crystal  space group  case  method  remark  result
Ba2ZrPbO6  No. 123  -  LDA  -  lowest optical-branch frequency at the BZ center (negative for an imaginary mode) -99.74 1/cm
KNbCl6  No. 216  (001) biaxial strain, ε = +0.8%  LDA  -  lowest optical-branch frequency at the BZ center (negative for an imaginary mode) -35.08 1/cm
Ba2SrTi3O9  No. 156  -  PBE  -  lowest optical-branch frequency at the BZ center (negative for an imaginary mode) 91.92 1/cm
HfSiC2  No. 186  -  PET-OMat-S (machine-learned potential)  -  lowest optical-branch frequency at the BZ center (negative for an imaginary mode) 41.69 1/cm
GeSi5N8  Pm  -  PBE  -  lowest optical-branch frequency at the BZ center (negative for an imaginary mode) 152.5 1/cm
Si2CGe  No. 122  (001) biaxial strain, ε = +2%  r2SCAN  -  lowest optical-branch frequency at the BZ center (negative for an imaginary mode) 164.1 1/cm
NaEuZn2  No. 123  -  SevenNet-l3i5 (machine-learned potential)  not the ground state  lowest optical-branch frequency at the BZ center (negative for an imaginary mode) 67.39 1/cm
SrPbZr2O6  No. 121  (001) biaxial strain, ε = -1.5%  MACE-MPA-0 (machine-learned potential)  -  lowest optical-branch frequency at the BZ center (negative for an imaginary mode) -82.40 1/cm
BaS2  No. 15  (001) biaxial strain, ε = +2%  PBEsol  -  lowest optical-branch frequency at the BZ center (negative for an imaginary mode) 68.80 1/cm; one-third of the trace of the high-frequency dielectric tensor 5.316; zero-frequency electronic refractive index (directional average) 2.306
CdZnSe2  R-3m  -  PBEsol  -  lowest optical-branch frequency at the BZ center (negative for an imaginary mode) -50.05 1/cm
WP  P-6m2  -3% biaxial strain in the (0001) plane  PBE  -  lowest optical-branch frequency at the BZ center (negative for an imaginary mode) 404.5 1/cm
hexagonal La2O2S  -  -  PBEsol  -  lowest optical-branch frequency at the BZ center (negative for an imaginary mode) 105.8 1/cm